Formula & Symmetry & Case & Theory & Remark & Result \\
\hline
bare monoclinic ZrO2(-111) & - & O atom (bonded to 2 O, and to Zr of the surface) of intact adsorbed O3, coverage 0.75 per nm² & PBEsol ΔSCF on r2SCAN+rVV10 geometries & not checked against measurements; less sure, as electrons probably drifted into a level that the hole pulls down & O 1s BE shift relative to gas-phase O3, O bonded to 2 O -7.12 eV \\
a-InGaZnO (In:Ga:Zn = 2:1:2) & - & O atom (neighbours Ga at 1.85 Å (which has 4 O), Ga at 1.85 Å (4 O), In at 2.31 Å (5 O); 2.44 Å from the defect) at an O vacancy (charge 0; the missing O was bonded to 2 In and 2 Ga; nearest metals In at 1.9 Å, Ga at 2.1 Å, Ga at 2.2 Å, In at 2.4 Å and Zn at 2.9 Å) & HSE06 ΔSCF on r2SCAN geometries & not checked against measurements; a learned potential made the glass; it may ionize in a larger cell & ΔBE(O 1s) relative to the O mean in the defect-free film 0.22 eV \\
a-InGaZnO (In:Ga:Zn = 2:1:1) & - & O atom (neighbours In at 2.12 Å (which has 5 O), In at 2.19 Å (6 O), In at 2.20 Å (6 O), In at 2.24 Å (6 O)), defect-free, quenched sample 8 & r2SCAN ΔSCF & not checked against measurements; a learned potential made the glass & ΔBE(O 1s) relative to the O mean in the defect-free film -0.19 eV \\
Si(001)–SiO2 interface & - & O atom (bonded to 2 Si at 1.64 to 1.66 Å with an angle of 144°; 3.7 Å from the defect's centre; 0.4 Å into the Si from the interface) at a Si dangling bond (backed by three Si, a model of the Pb1 centre) with added S (charge +1; at the interface) in a stack & r2SCAN ΔSCF on HSE06 geometries & atoms' shifts narrowly missed their lab check; one small model of the interface; includes this model's interface dipole & O 1s chemical shift from the average binding energy in the bulk-like region of the amorphous SiO2 in the absence of the defect -0.97 eV \\
amorphous GaZnO_x (Ga/Zn = 1/2) & - & O atom (of a hydroxyl; neighbours Zn at 2.04 Å (which has 4 O), Zn at 2.05 Å (4 O), Zn at 2.12 Å (4 O); H at 0.979 Å; 0.98 Å from the defect) at interstitial H (charge +1; as a hydroxyl; nearest metals Zn at 2.3 Å, Zn at 2.4 Å, Ga at 2.5 Å, Zn at 2.5 Å and Zn at 2.5 Å) & r2SCAN ΔSCF & a learned potential made the glass; without the cell's charged background, about 0.2 eV higher per unit of positive charge & ΔBE(O 1s) relative to the O mean in the defect-free film 1.62 eV \\
a-InGaZnO (In:Ga:Zn = 2:1:3) & - & O atom (neighbours Zn at 1.86 Å (which has 4 O), Ga at 2.01 Å (5 O), Zn at 2.02 Å (4 O), Zn at 2.36 Å (4 O); 2.51 Å from the defect) at interstitial H (charge -1; as H on metal; nearest metals Zn at 1.6 Å, Zn at 1.7 Å, Zn at 2.8 Å, Zn at 2.8 Å and Ga at 3.0 Å) & LAK ΔSCF on r2SCAN geometries & not checked against measurements; a learned potential made the glass; usually not the lowest form at this charge; without the cell's charged background, about 0.2 eV higher per unit of positive charge & ΔBE(O 1s) relative to the O mean in the defect-free film -0.29 eV \\
amorphous InZnO_x (In/Zn = 5/1) & - & O atom (neighbours In at 2.04 Å (which has 5 O), In at 2.12 Å (5 O), In at 2.27 Å (6 O), Zn at 2.35 Å (5 O); 2.58 Å from the defect) at an O vacancy (charge +2; the missing O was bonded to 3 In and 1 Zn; nearest metals Zn at 2.1 Å, In at 2.4 Å, In at 2.5 Å, In at 2.6 Å and In at 3.1 Å) & LAK ΔSCF on r2SCAN geometries & not checked against measurements; a learned potential made the glass; without the cell's charged background, about 0.2 eV higher per unit of positive charge & ΔBE(O 1s) relative to the O mean in the defect-free film 0.07 eV \\
amorphous InGaO_x (In/Ga = 1/5) & - & O atom (neighbours Ga at 1.84 Å (which has 5 O), Ga at 1.87 Å (4 O), Ga at 1.97 Å (6 O)), defect-free, quenched sample 8 & HSE06 ΔSCF on r2SCAN geometries & not checked against measurements; a learned potential made the glass & ΔBE(O 1s) relative to the O mean in the defect-free film -0.10 eV \\
amorphous GaZnO_x (Ga/Zn = 1/1) & - & O atom (neighbours Ga at 1.83 Å (which has 4 O), Ga at 1.90 Å (4 O), Ga at 2.12 Å (4 O); 2.57 Å from the defect) at interstitial H (charge -1; as H on metal; nearest metals Ga at 1.5 Å, Zn at 2.1 Å, Ga at 2.7 Å, Zn at 2.9 Å and Ga at 3.1 Å) & r2SCAN ΔSCF & not checked against measurements; a learned potential made the glass; usually not the lowest form at this charge; includes a lasting rearrangement of the glass; without the cell's charged background, about 0.2 eV higher per unit of positive charge & ΔBE(O 1s) relative to the O mean in the defect-free film 0.23 eV \\
hafnon (HfSiO4) & - & Al_Si–Al_Si center, charge 0, atom: O with 1 O at 1.49 Å, 1 Al at 1.85 Å and 1 Hf at 2.12 Å, 1.9 Å from the defect & HSE06 ΔSCF on r2SCAN geometries & such values missed their lab check & O 1s core-level shift relative to the perfect crystal 2.69 eV \\
amorphous SiO2 on amorphous InGaZnO4 (model 2) & - & O atom (bonded to 1 H at 0.97 Å, 1 Zn at 1.94 Å and 1 In at 2.15 Å; bonded to the added H; 1.8 Å into the amorphous InGaZnO4 from the interface) at Cu on Ga's site with added H (charge -1; 3.7 Å into the amorphous InGaZnO4 from the interface) in a stack & PBEsol ΔSCF on HSE06 geometries & atoms' shifts narrowly missed their lab check; one small model of the interface; includes a wider rearrangement of the stack; a lower structure may be missing & O 1s CLS vs. the same atom with the defect absent 1.16 eV; initial-state O 1s binding energy shift relative to the same atom in the defect-free structure 0.71 eV; screening part of the defect-induced O 1s core-level shift (same atom, with vs. without the defect) 0.45 eV \\
clean (10-10)-oriented GaN surface & - & O atom (in O4Ru; bonded to Ru) of reacted RuO4 (split into O3Ru (on Ga and N) and O (on Ga)), coverage 1.01 per nm² & PBEsol ΔSCF on r2SCAN+rVV10 geometries & not checked against measurements; other products may be lower; less sure, as electrons probably drifted into a level that the hole pulls down & O 1s binding energy shift relative to O bonded to Ru in gas-phase RuO4 -3.96 eV \\
a-InGaZnO (In:Ga:Zn = 1:2:1) & - & O atom (neighbours Ga at 1.81 Å (which has 4 O), Ga at 1.86 Å (4 O)), defect-free, quenched sample 8 & LAK ΔSCF on r2SCAN geometries & not checked against measurements; a learned potential made the glass & ΔBE(O 1s) relative to the O mean in the defect-free film 0.32 eV \\
a-Al2O3/a-SiO2 stack & - & O atom (bonded to 1 Si at 1.60 Å and 1 Al at 1.74 Å with an angle of 134°; 2.5 Å from the defect's centre; 1.2 Å into the amorphous SiO2 from the interface) at an O vacancy with added H (charge +1; 1.1 Å into the amorphous Al2O3 from the interface) in a stack & PBEsol ΔSCF on HSE06 geometries & atoms' shifts narrowly missed their lab check; one small model of the interface; includes this model's interface dipole & O 1s chemical shift from the average binding energy in the bulk-like region of the amorphous Al2O3 in the absence of the defect -0.05 eV; ΔE_init(O 1s) relative to the mean binding energy inside defect-free a-Al2O3 -0.22 eV; final-state relaxation component of the oxygen 1s photoemission shift from the average line inside the amorphous Al2O3 before the defect is introduced 0.17 eV \\
orthorhombic Hf0.5Zr0.5O2 between W(001) electrodes with 6.0 more O per nm² & - & O atom (bonded to 1 Si at 1.65 Å, 2 Hf at 2.35 to 2.54 Å and 1 Zr at 2.40 Å; bonded to the added Si; 4.1 Å into the orthorhombic Hf0.5Zr0.5O2 from the electrode's outer plane that the polarization points towards) at Si on Zr's site (3.5 Å into the orthorhombic Hf0.5Zr0.5O2 from the electrode's outer plane that the polarization points towards) in a stack & PBEsol ΔSCF on r2SCAN geometries & atoms' shifts narrowly missed their lab check; one small model of the interface; the stack has a lower, rebuilt form; atoms move off their sites; the shift's zero is unsure by a few tenths of an eV & O 1s core-level binding-energy shift relative to the mean line 3 to 5.5 Å from the metal in the defect-free orthorhombic Hf0.5Zr0.5O2 1.51 eV; initial-state part of the O 1s shift (relative to the mean line 3 to 5.5 Å from the metal in the orthorhombic Hf0.5Zr0.5O2 without the defect) 1.12 eV; final-state (screening) part of the O 1s shift (relative to the mean line 3 to 5.5 Å from the metal in the orthorhombic Hf0.5Zr0.5O2 without the defect) 0.39 eV \\
hexagonal La2O3 & P-3m1 & Al on La's site next to Zr on La's site, charge -1, atom: O with 1 Al at 1.77 Å, 1 Zr at 2.38 Å and 2 La at 2.48 to 2.49 Å, 1.8 Å from the defect & HSE06 ΔSCF on r2SCAN geometries & such values missed their lab check & O 1s XPS chemical shift vs. the equivalent site in the defect-free crystal 0.42 eV; O 1s core-level binding energy shift relative to the average over O sites in the perfect crystal 0.55 eV \\
baddeleyite-type HfO2 & - & Nb_Hf–Lu_Hf center, charge 0, atom: O with 1 Nb at 1.89 Å, 1 Hf at 2.18 Å and 1 Lu at 2.21 Å, 1.9 Å from the defect & r2SCAN ΔSCF & such values missed their lab check & O 1s XPS chemical shift vs. the equivalent site in the defect-free crystal 0.19 eV; O 1s core-level binding energy shift relative to the average over O sites in the perfect crystal -0.06 eV; initial-state component of the oxygen 1s XPS chemical shift, referenced to the same crystallographic site in the defect-free host 0.45 eV; core-hole screening component of the oxygen 1s XPS chemical shift vs. the same crystallographic site in the defect-free crystal -0.26 eV \\
a-Al2O3/a-InGaZnO4 stack & - & O atom (bonded to 2 Ga at 1.83 to 1.87 Å and 1 Zn at 2.04 Å; 2.1 Å from the defect's centre; 2.2 Å into the amorphous InGaZnO4 from the interface) at an O vacancy (charge +2; 3.9 Å into the amorphous InGaZnO4 from the interface) in a stack & r2SCAN ΔSCF on HSE06 geometries & atoms' shifts narrowly missed their lab check; one small model of the interface; includes a wider rearrangement of the stack; an unsure alignment & O 1s CLS vs. the same atom with the defect absent 0.91 eV \\
a-InGaZnO (In:Ga:Zn = 4:1:1) & - & O atom (neighbours In at 2.09 Å (which has 6 O), In at 2.10 Å (5 O), In at 2.11 Å (6 O)), defect-free, quenched sample 5 & r2SCAN ΔSCF & not checked against measurements; a learned potential made the glass & ΔBE(O 1s) relative to the O mean in the defect-free film -0.39 eV \\
TaN(001)/a-SiO2/TaN(001) (+4.0 O/nm²) & - & O atom (bonded to 1 Si at 1.60 Å and 1 Ta at 1.88 Å with an angle of 176°; 3.1 Å from the defect's centre; 1.8 Å into the amorphous SiO2 from the electrode's outer plane) at O on N's site (in the electrode's outer plane) in a stack & LAK ΔSCF on r2SCAN geometries & atoms' shifts narrowly missed their lab check; one small model of the interface & O 1s CLS vs. the same atom with the defect absent 0.20 eV \\
a-Hf0.5Zr0.5O2/a-SiO2 stack & - & O atom (bonded to 2 Hf at 1.91 to 1.98 Å with an angle of 119°; 2.3 Å from the defect's centre; 0.2 Å into the amorphous SiO2 from the interface) at interstitial H (charge -1; 2.5 Å into the amorphous SiO2 from the interface) in a stack & PBEsol ΔSCF on HSE06 geometries & atoms' shifts narrowly missed their lab check; one small model of the interface & O 1s CLS vs. the same atom with the defect absent -1.83 eV; initial-state O 1s binding energy shift relative to the same atom in the defect-free structure -1.29 eV; screening part of the defect-induced O 1s core-level shift (same atom, with vs. without the defect) -0.54 eV \\
rhombohedral AlLaO3 & - & H_i–V_O center, charge +1, atom: O with 2 Al at 1.88 to 1.93 Å and 4 La at 2.59 to 2.81 Å, 2.6 Å from the defect & PBEsol ΔSCF on r2SCAN geometries & such values missed their lab check; the H fills the vacancy & O 1s core-level shift relative to the perfect crystal 0.21 eV \\
amorphous In-Ga oxide (In:Ga = 1:1) & - & O atom (of a hydroxyl; neighbours Ga at 1.94 Å (which has 5 O), In at 2.32 Å (6 O), In at 2.59 Å (5 O); H at 0.970 Å; 0.97 Å from the defect) at interstitial H (charge -1; as a hydroxyl; nearest metals Ga at 2.3 Å, Ga at 2.6 Å, In at 2.6 Å, In at 2.9 Å and Ga at 3.1 Å) & r2SCAN ΔSCF & a learned potential made the glass; metals trap two of the electrons, and in HSE06 such forms are almost never as stable as charge +1; includes a lasting rearrangement of the glass; without the cell's charged background, about 0.2 eV higher per unit of positive charge & ΔBE(O 1s) relative to the O mean in the defect-free film 1.79 eV \\
amorphous Al2O3 on amorphous InGaZn4O7 & - & O atom (bonded to 2 Al at 1.85 to 1.98 Å and 2 Zn at 2.03 to 2.05 Å; 2.2 Å from the defect's centre; 0.3 Å into the amorphous Al2O3 from the interface) at an O vacancy (charge +2; 0.1 Å into the amorphous Al2O3 from the interface) in a stack & r2SCAN ΔSCF on HSE06 geometries & atoms' shifts narrowly missed their lab check; one small model of the interface; includes a wider rearrangement of the stack & O 1s chemical shift from the average binding energy in the bulk-like region of the amorphous Al2O3 in the absence of the defect 0.33 eV \\